According to MS0, GeH₂I₂ [C2/m] has an average electron effective mass of 0.36 m₀. According to DFT (LDA), C10H4Br2N4S4 [P21/c] has an average electron effective mass of 1.73 m₀. At the DFT (r2SCAN) level, Mg2PbO4 [C2/m] shows an average electron effective mass of 0.28 m₀. At the MS-B86bl level, Hg2CrAl3O8 [R-3m] shows an average electron effective mass of 0.24 m₀. At the r2SCAN+D3(BJ) level, ZrP₂O₆Cl₂ [P3̄m1] (remark: doubtful) shows an average electron effective mass of 1.33 m₀. According to GLLB-SC, Zn₃PbSSe₃ [Pmm2] (+1.5% [010] uniaxial strain) has an average electron effective mass of 0.30 m₀. At the DFT-PBEsol level, MoRb₄S₄ [P4̄3m] (+1.2% shear, axes [110] and [001]) (remark: doubtful: the gap is so narrow that the bands may be inverted) shows an average electron effective mass of 0.92 m₀. At the DFT (r2SCAN) level, CaB₂Se₄ [I4/m] shows an average electron effective mass of 0.86 m₀. According to DFT-PBEsol, PtF4 [I41md] (+1.5% uniaxial strain along [110]) (remark: doubtful: the cells may differ in a second way, such as a distortion that only some of them made, so their differences needn't come from the stated change) has an average electron effective mass of 4.03 m₀. According to DFT (LDA), Cd₅MgS₅Se [P3m1] has an average electron effective mass of 0.10 m₀. At the rVV10 level, C4H4N8O2 [P21/c] (+2.4% uniaxial strain along [001]) shows an average electron effective mass of 5.42 m₀. According to DFT (r2SCAN), ordered CdSi₀.₅Ge₀.₅P₁.₅Sb₀.₅ [P1] has an average electron effective mass of 0.13 m₀. At the DFT-PBEsol level, ZnCN₂ [P6₃/mmc] shows an average electron effective mass of 0.46 m₀. At the AM05 level, Pb₃MgS₃Se [R3m] (remark: doubtful: the gap is so narrow that the bands may be inverted) shows an average electron effective mass of 0.25 m₀. At the rVV10 level, ZnTiN2 [P3m1] shows an average electron effective mass of 1.70 m₀. According to r2SCAN+D3(BJ), C₆H₂Cl₂O₄ [P2₁/c] (at 1.5 GPa) has an average electron effective mass of 2.88 m₀. At the rev-vdW-DF2 level, PtS₂Cl₆ [P1̄] (at 2 GPa) shows an average electron effective mass of 0.63 m₀. At the DFT-PBEsol level, pre-perovskite PbTiO3 [I4/m] (at 10 GPa) shows an average electron effective mass of 1.00 m₀. According to r2SCAN-L, SnCaCl₄ [C2/m] has an average electron effective mass of 0.92 m₀. According to rVV10, C8H8ClNO6 [P-1] (at 4 GPa) has an average electron effective mass of 2.11 m₀. According to DFT-PBEsol, HfSrBaS₄ [Cmmm] ((001)-plane biaxial strain: -0.5%) (remark: doubtful) has an average electron effective mass of 0.23 m₀. According to v2-sregTM, Al₆As₅Sb [Pm] (remark: doubtful) has an average electron effective mass of 0.32 m₀. According to v2-sregTM, Ag₃ScAs₂O₈ [C2/m] ((100) biaxial strain, ε_∥ = +2.4%, ε_⊥ = 0) has an average electron effective mass of 0.38 m₀. At the DFT-PBEsol level, ordered Cs₂Sr₀.₅Ca₀.₅MgBi₂ [Ama2] shows an average electron effective mass of 0.12 m₀. According to DFT (LDA), Pt₄Zr₃Sb₄ [I4̄2m] has an average electron effective mass of 0.34 m₀. At the hybrid DFT (HSE06) level, CsBaHgBi [F-43m] shows an average electron effective mass of 0.18 m₀. According to DFT (LDA), AlK₃F₆ [I4/mmm] has an average electron effective mass of 0.58 m₀. According to PBEsol+D3(BJ), GaZnF₅ [Immm] (+3% [100] uniaxial strain) has an average electron effective mass of 0.42 m₀. According to LAK, CuBaPO₄ [I4̄] has an average electron effective mass of 0.52 m₀. According to MS2, MgZrO3 [P4mm] (on the lattice of MgTiO3) has an average electron effective mass of 0.40 m₀. According to DFT (r2SCAN), Na2AgF3 [P-3m1] has an average electron effective mass of 0.77 m₀. At the HSE06+D3(BJ) level, XeC₂O₄F₂ [C2/m] ((100)-plane biaxial strain: -1.5%) shows an average electron effective mass of 2.21 m₀.